Simulation summary

When trigonal WZrC (space group P3m1) (in the TiWC lattice) is calculated with DFT (r2SCAN), the electronic density of states near the Fermi level (within about 0.2 eV) is 0.489 states/eV per atom, the average band velocity magnitude at EF is 2.590 10⁵ m/s, the ħω_p (directional average) is 2.480 eV, the unscreened plasma energy in the basal plane is 2.526 eV, the c-axis unscreened plasma energy is 2.387 eV and the ⟨ρλ⟩ (orientational average) is 20.98 10⁻¹⁶ Ω m². We ran DFT (PBEsol) on tetragonal WRuN (space group P4/nmm) and found that its electronic density of states near the Fermi level (within about 0.2 eV) is 0.681 states/eV per atom, its ħω_p (directional average) is 5.928 eV, its unscreened plasma energy in the basal plane is 6.766 eV, its c-axis unscreened plasma energy is 3.724 eV, its ⟨ρλ⟩ (orientational average) is 7.397 10⁻¹⁶ Ω m² and its ρ0λ within the basal plane is 5.815 10⁻¹⁶ Ω m². When trigonal MoAgIrRu (space group P3m1) (in the RuIrAgCu lattice) is calculated with DFT-LDA, the electronic density of states near the Fermi level (within about 0.2 eV) is 0.686 states/eV per atom and the average band velocity magnitude at EF is 5.159 10⁵ m/s. We ran optB86b-vdW on AlB2-type VB2 (space group P6/mmm) and found that its electronic density of states near the Fermi level (within about 0.2 eV) is 0.410 states/eV per atom, its average band velocity magnitude at EF is 4.843 10⁵ m/s, its ħω_p (directional average) is 5.972 eV, its unscreened plasma energy in the basal plane is 5.666 eV, its c-axis unscreened plasma energy is 6.540 eV and its ⟨ρλ⟩ (orientational average) is 7.218 10⁻¹⁶ Ω m². We ran DFT (PBEsol) on WSi2Ru (space group Fm-3m) and found that its electronic density of states near the Fermi level (within about 0.2 eV) is 0.835 states/eV per atom, its average band velocity magnitude at EF is 4.741 10⁵ m/s, its isotropic shear modulus μ (Hill approximation) is 70.36 GPa, its Hill Young's modulus EH is 193.3 GPa, its elastic stiffness coefficient c11 is 382.2 GPa and its elastic stiffness coefficient c12 is 190.5 GPa. We ran DFT (PBEsol) on δ-SnAu and found that its electronic density of states near the Fermi level (within about 0.2 eV) is 0.326 states/eV per atom, its average band velocity magnitude at EF is 11.49 10⁵ m/s, its ħω_p (directional average) is 7.385 eV, its unscreened plasma energy in the basal plane is 7.612 eV, its c-axis unscreened plasma energy is 6.908 eV and its ⟨ρλ⟩ (orientational average) is 10.83 10⁻¹⁶ Ω m². When B1 yttrium monoselenide ((001) biaxial strain, ε = +1%) is calculated with DFT (PBEsol), the electronic density of states near the Fermi level (within about 0.2 eV) is 0.498 states/eV per atom, the average band velocity magnitude at EF is 8.329 10⁵ m/s, the ħω_p (directional average) is 6.423 eV, the unscreened plasma energy in the basal plane is 6.390 eV, the c-axis unscreened plasma energy is 6.489 eV and the ⟨ρλ⟩ (orientational average) is 10.58 10⁻¹⁶ Ω m². When RuPtAgAl (space group F-43m) is calculated with DFT (PBE), the electronic density of states near the Fermi level (within about 0.2 eV) is 0.914 states/eV per atom and the average band velocity magnitude at EF is 3.394 10⁵ m/s. When 1T-palladium ditelluride (at a pressure of 1 GPa) is calculated with DFT (PBEsol), the electronic density of states near the Fermi level (within about 0.2 eV) is 0.478 states/eV per atom, the average band velocity magnitude at EF is 6.817 10⁵ m/s, the isotropic shear modulus μ (Hill approximation) is 33.28 GPa, the Hill Young's modulus EH is 87.12 GPa, the elastic stiffness coefficient c11 is 135.8 GPa and the elastic stiffness coefficient c12 is 58.40 GPa. When hexagonal In₂CuNi₃ (space group P6̄m2) is calculated with DFT (r2SCAN), the electronic density of states near the Fermi level (within about 0.2 eV) is 0.462 states/eV per atom, the ħω_p (directional average) is 4.209 eV, the unscreened plasma energy in the basal plane is 3.690 eV, the c-axis unscreened plasma energy is 5.090 eV, the ⟨ρλ⟩ (orientational average) is 14.21 10⁻¹⁶ Ω m² and the ρ0λ within the basal plane is 17.12 10⁻¹⁶ Ω m². We ran DFT (r2SCAN) on hcp lutecium (at a pressure of 4 GPa) and found that its electronic density of states near the Fermi level (within about 0.2 eV) is 1.508 states/eV per atom, its ħω_p (directional average) is 4.521 eV, its unscreened plasma energy in the basal plane is 3.780 eV, its c-axis unscreened plasma energy is 5.722 eV, its ⟨ρλ⟩ (orientational average) is 9.395 10⁻¹⁶ Ω m² and its ρ0λ within the basal plane is 13.89 10⁻¹⁶ Ω m². We ran DFT (PBEsol) on CsCl-type ZnY ([001] axis strained uniaxially by +1.5%) and found that its electronic density of states near the Fermi level (within about 0.2 eV) is 1.153 states/eV per atom, its average band velocity magnitude at EF is 2.855 10⁵ m/s, its ħω_p (directional average) is 4.069 eV, its unscreened plasma energy in the basal plane is 3.945 eV, its c-axis unscreened plasma energy is 4.305 eV and its ⟨ρλ⟩ (orientational average) is 10.86 10⁻¹⁶ Ω m². When CsCl-type CuPd is calculated with DFT (r2SCAN) (remark: doubtful), the electronic density of states near the Fermi level (within about 0.2 eV) is 0.574 states/eV per atom. When B2 MgRh is calculated with DFT (r2SCAN) (remark: doubtful), the electronic density of states near the Fermi level (within about 0.2 eV) is 0.484 states/eV per atom and the average band velocity magnitude at EF is 7.452 10⁵ m/s. We ran DFT (r2SCAN) on tetragonal NbTi₂CN₂ (space group I4mm) (in the Zr₂NbCN₂ lattice) and found that its electronic density of states near the Fermi level (within about 0.2 eV) is 0.405 states/eV per atom, its ħω_p (directional average) is 5.833 eV, its unscreened plasma energy in the basal plane is 6.900 eV, its c-axis unscreened plasma energy is 2.619 eV, its ⟨ρλ⟩ (orientational average) is 9.338 10⁻¹⁶ Ω m² and its ρ0λ within the basal plane is 6.897 10⁻¹⁶ Ω m². We ran DFT (r2SCAN) on orthorhombic PtAgW₂ (space group Pmm2) (in the W₂IrPt lattice) and found that its electronic density of states near the Fermi level (within about 0.2 eV) is 0.464 states/eV per atom, its average band velocity magnitude at EF is 4.351 10⁵ m/s, its ħω_p (directional average) is 4.560 eV and its ⟨ρλ⟩ (orientational average) is 13.34 10⁻¹⁶ Ω m².